DFT results

formula & theory & remark & result \\
\hline
RuSb on Si(111) & r2SCAN with HSE06 band edges & this method failed its lab check & electron barrier 0.33 eV; hole barrier 0.78 eV \\
NiAl(110) on YF$_{3}$(111) & r2SCAN+rVV10 & this method failed a lab check: a work of adhesion's change between two substrates & work of separation 0.59 J/m²; work of adhesion (at most twice the metal's surface energy) 0.59 J/m²; contact angle 135 degrees \\
MAX-phase V$_{2}$GaC(0001) deposited on tetragonal RbAgO(101) & r2SCAN+rVV10 & this method failed a lab check: work of separation & work of separation 2.27 J/m² \\
Ti$_{3}$AlC$_{2}$/InAs(100) & r2SCAN & - & interface energy -0.99 J/m² \\
tetragonal Ta$_{5}$Ge$_{3}$(101) deposited on hexagonal Pt$_{2}$Ge(11-21) & r2SCAN+rVV10 & - & work of separation 3.71 J/m²; shortest distance across 2.53 Å; contact potential -1.25 eV \\
NiGa on 6H-SiC(0001) & r2SCAN & - & interface energy 1.76 J/m² \\
Fe3Si on CdSe(10-10) & r2SCAN with HSE06 band edges & this method failed a lab check: a barrier's change between two contacts on one III–V crystal; this method failed a lab check: a barrier's change between two nitrides or other such compounds on Si or Ge & electron barrier -0.18 eV; hole barrier 1.60 eV \\
In$_{0.1875}$Al$_{0.8125}$As$_{0.875}$Sb$_{0.125}$–In$_{x}$Ga$_{1-x}$As (x = 0.4375) heterointerface, pseudomorphic on InP(001) & HSE06+SOC & - & electron barrier from the first layer into the second -0.805 eV; hole barrier from the first layer into the second -0.245 eV; computed first layer's gap 1.677 eV; computed second layer's gap 0.627 eV \\